First-principles data

Task: estimate the HSE06 result for triclinic La17 O36 Sc6 Sr1 (space group #1).
Answer: mean atomic volume 16.5 Å^3/atom

Q: What does r²SCAN give for TcGe63 (space group P-43m)?
A: The mean atomic volume is 22.8 Å^3/atom.

Q: What does r²SCAN+rVV10 give for Cu16Cd7FeSn8Te16S16 (space group Fmm2)?
A: The mean atomic volume is 24.8 Å^3/atom.

Task: estimate the r²SCAN result for cubic B6 La2 Ni21 (space group #225).
Answer: mean atomic volume 10.5 Å^3/atom

Task: estimate the r²SCAN result for monoclinic F64 H16 Na15 Pt8 Tl1 (space group #5).
Answer: mean atomic volume 11.7 Å^3/atom

Task: estimate the r²SCAN result for orthorhombic Ir1 Mo1 Ni2 (space group #62).
Answer: mean atomic volume 12.6 Å^3/atom

Q: What does r²SCAN give for ErPtCu4 (space group R3m)?
A: The mean atomic volume is 14.8 Å^3/atom.

Q: What does r²SCAN give for tetragonal Al2 Ge1 S1 (space group #122)?
A: The mean atomic volume is 21.8 Å^3/atom.

Q: What does r²SCAN give for Al2IrO6 (space group P321)?
A: The mean atomic volume is 9.4 Å^3/atom.

Task: estimate the r²SCAN result for orthorhombic Bi4 Ca1 O9 (space group #36).
Answer: mean atomic volume 14.5 Å^3/atom

Q: What does r²SCAN+rVV10 give for SnGeTe2 (space group Pm)?
A: The mean atomic volume is 30.2 Å^3/atom.

Q: What does r²SCAN give for Pd2CuH2 (space group I4/mmm)?
A: The mean atomic volume is 9.6 Å^3/atom.

Task: estimate the r²SCAN+rVV10 result for monoclinic K2 Se5 Sn2 (space group #15).
Answer: mean atomic volume 29.7 Å^3/atom

Q: What does r²SCAN+rVV10 give for Cd4BeTe5 (space group P3m1)?
A: The mean atomic volume is 32.2 Å^3/atom.

Task: estimate the r²SCAN+rVV10 result for triclinic Ca2 O10 Si2 Ti1 Zr1 (space group #2).
Answer: mean atomic volume 12.0 Å^3/atom

Q: What does r²SCAN give for orthorhombic Pd2 Si1 Y1 (space group #62)?
A: The mean atomic volume is 17.5 Å^3/atom.